[r2SCAN+rVV10] t-Hf0.5Zr0.5O2 (110) slab in vacuum (P42/nmc, 2 cation layers), indexed on a 3.6 × 3.6 × 5.2 Å cell, Hf and Zr in alternate planes, in-plane lattice relaxed, with areas as cut, bare, held to its symmetry (remark: not checked against measurements; the film left that phase as it relaxed, and what it became depends on the search): spacing between cation layers 1 and 2 (counted from the surface, mean of both faces) = 2.591 Å
[r2SCAN+rVV10] freestanding (110)-oriented HfO2 thin film 8 cation layers thick, cut from the ferroelectric orthorhombic Pca2_1 phase, bulk P ∥ c, 2×1 cell, adsorbate-free (remark: not checked against measurements): spacing between cation layers 1 and 2 (counted from the surface, mean of both faces) = 1.296 Å, spacing between cation layers 2 and 3 (counted from the surface, mean of both faces) = 2.208 Å, spacing between cation layers 3 and 4 (counted from the surface, mean of both faces) = 1.483 Å, spacing between cation layers 4 and 5 (counted from the surface, mean of both faces) = 2.116 Å
[r2SCAN+rVV10] freestanding (011)-oriented ZrO2 thin film 8 cation layers thick, cut from the ferroelectric orthorhombic Pca2_1 phase, P ∥ c, F⁻(ads) on the P+ face and H⁺(ads) on the P− face, 1 of each per 38 Å² cell (remark: not checked against measurements): spacing between cation layers 1 and 2 (counted from the polarization's positive face) = 1.400 Å, spacing between cation layers 2 and 3 (counted from the polarization's positive face) = 1.987 Å, spacing between cation layers 3 and 4 (counted from the polarization's positive face) = 1.735 Å, spacing between cation layers 4 and 5 (counted from the polarization's positive face) = 1.842 Å, spacing between cation layers 5 and 6 (counted from the polarization's positive face) = 1.750 Å, spacing between cation layers 6 and 7 (counted from the polarization's positive face) = 1.881 Å
[r2SCAN+rVV10] isolated slab of 16 cation layers cleaved from bulk rutile GeO2 (P42/mnm) along the (001) plane, uncovered surfaces (remark: not checked against measurements): spacing between cation layers 1 and 2 (counted from the surface, mean of both faces) = 1.058 Å, spacing between cation layers 2 and 3 (counted from the surface, mean of both faces) = 1.683 Å, spacing between cation layers 3 and 4 (counted from the surface, mean of both faces) = 1.320 Å, spacing between cation layers 4 and 5 (counted from the surface, mean of both faces) = 1.508 Å, spacing between cation layers 5 and 6 (counted from the surface, mean of both faces) = 1.400 Å, spacing between cation layers 6 and 7 (counted from the surface, mean of both faces) = 1.461 Å
[r2SCAN+rVV10] freestanding ZnO thin film with (0001) orientation and 6 cation layers derived from the wurtzite structure (P63mc), 2×2 lateral supercell (A = 36 Å²), F⁻ anions added on the positive polar face and H⁺ cations on the negative one, 2 per face (remark: not checked against measurements): spacing between cation layers 1 and 2 (counted from the polarization's positive face) = 2.604 Å, spacing between cation layers 2 and 3 (counted from the polarization's positive face) = 2.606 Å, spacing between cation layers 3 and 4 (counted from the polarization's positive face) = 2.609 Å, spacing between cation layers 4 and 5 (counted from the polarization's positive face) = 2.607 Å, spacing between cation layers 5 and 6 (counted from the polarization's positive face) = 2.614 Å
[r2SCAN+rVV10] a free-standing (01-11) film of 8 cation layers cut from hexagonal (P-3m1) La2O3, indexed on a 3.9 × 3.9 × 6.1 Å cell, bare (remark: not checked against measurements): spacing between cation layers 1 and 2 (counted from the surface, mean of both faces) = 2.922 Å, spacing between cation layers 2 and 3 (counted from the surface, mean of both faces) = 2.992 Å, spacing between cation layers 3 and 4 (counted from the surface, mean of both faces) = 2.962 Å, spacing between cation layers 4 and 5 (counted from the surface, mean of both faces) = 2.972 Å
[r2SCAN+rVV10] isolated slab of 5 cation layers cleaved from bulk rutile SnO2 (P42/mnm) along the (110) plane, uncovered surfaces (remark: not checked against measurements): spacing between cation layers 1 and 2 (counted from the surface, mean of both faces) = 3.401 Å, spacing between cation layers 2 and 3 (counted from the surface, mean of both faces) = 3.356 Å
[r2SCAN+rVV10] substrate-free ultrathin film of anatase-type TiO2 (parent space group I41/amd, (100) orientation, 8 cation layers), (2×1) surface cell of 72 Å², 7 HF adsorbed per side (remark: not checked against measurements): spacing between cation layers 1 and 2 (counted from the surface, mean of both faces) = 1.919 Å, spacing between cation layers 2 and 3 (counted from the surface, mean of both faces) = 1.862 Å, spacing between cation layers 3 and 4 (counted from the surface, mean of both faces) = 1.915 Å, spacing between cation layers 4 and 5 (counted from the surface, mean of both faces) = 1.863 Å
[r2SCAN+rVV10] free-standing Al2O3(100) (θ parent phase, C2/m, thickness of 8 cation layers), Miller indices referred to a 11.8 × 2.9 × 5.6 Å cell, clean surface (remark: not checked against measurements): spacing between cation layers 1 and 2 (counted from the surface, mean of both faces) = 2.838 Å, spacing between cation layers 2 and 3 (counted from the surface, mean of both faces) = 2.842 Å, spacing between cation layers 3 and 4 (counted from the surface, mean of both faces) = 2.840 Å, spacing between cation layers 4 and 5 (counted from the surface, mean of both faces) = 2.859 Å
[r2SCAN+rVV10] a free-standing (0001) film of 6 cation layers cut from α (corundum, R-3c) Ga2O3, indexed on a 5.0 × 5.0 × 13.4 Å cell, with 2 H2O taken up on each face per 22 Å² cell (remark: not checked against measurements): spacing between cation layers 1 and 2 (counted from the surface, mean of both faces) = 2.042 Å, spacing between cation layers 2 and 3 (counted from the surface, mean of both faces) = 2.293 Å, spacing between cation layers 3 and 4 (counted from the surface, mean of both faces) = 2.236 Å
[r2SCAN+rVV10] a free-standing (110) film of 10 cation layers cut from rock salt (Fm-3m) MgO, 2×2 cell, with 5 HF taken up on each face per 50 Å² cell (remark: not checked against measurements): spacing between cation layers 1 and 2 (counted from the surface, mean of both faces) = 1.614 Å, spacing between cation layers 2 and 3 (counted from the surface, mean of both faces) = 1.435 Å, spacing between cation layers 3 and 4 (counted from the surface, mean of both faces) = 1.502 Å, spacing between cation layers 4 and 5 (counted from the surface, mean of both faces) = 1.470 Å, spacing between cation layers 5 and 6 (counted from the surface, mean of both faces) = 1.489 Å